DFT results

MoSe₆W₂ (P6̄m2, no. 187), at 0.5 GPa / GFN1-xTB (tight binding) (remark: doubtful) / average electron effective mass: 0.87 m_e
C2H4S2 (Pna21), +1.5% shear strain between [010] and [100] / PBEsol+D3(BJ) (remark: doubtful: the cell may not be fully relaxed) / average electron effective mass: 2.44 m_e
C₄Cl₆ (C2/m, no. 12) / rVV10 (remark: doubtful) / average electron effective mass: 1.50 m_e
C10H4Br4N2 (Cc), at 4 GPa / rVV10 / average electron effective mass: 2.19 m_e
Ca₃PbSe₄ (I4/mmm, no. 139) / r2SCAN / average electron effective mass: 0.18 m_e
CdF₆Hf (R3̄, no. 148) / PBEsol / average electron effective mass: 0.62 m_e
Ga₂O₅Si (Pnma, no. 62) / PBEsol / average electron effective mass: 0.34 m_e
HgPb₂SSe₂ (Cmc2₁, no. 36) / HSE06 / average electron effective mass: 0.25 m_e
Bi₃O₂S₄Sb (Cm, no. 8), at 1.5 GPa / r2SCAN / average electron effective mass: 0.29 m_e
Ca4SbBr5 (C2/m), +3% uniaxial strain along [010] / PBEsol / average electron effective mass: 0.47 m_e
CLaN₂O₂Y (P3m1, no. 156) / LAK / average electron effective mass: 0.84 m_e
BaNa2GeSSe3 (Cm), -1% biaxial strain in the (001) plane / HSE06 / average electron effective mass: 0.46 m_e
AuK₃Na₂O₂Te (P4̄m2, no. 115), +2% biaxial strain in the (001) plane / PBEsol / average electron effective mass: 1.10 m_e
AlGa₃I₄S₄ (Cm, no. 8) / EV93 (remark: doubtful) / average electron effective mass: 0.50 m_e
xenon (Xe) (Im3̄m, no. 229), +1.2% shear strain between [001] and [110] / MGGAC / average electron effective mass: 0.48 m_e
tetragonal calcium titanate perovskite, +0.8% uniaxial strain along [100] / LDA (remark: doubtful) / average electron effective mass: 0.74 m_e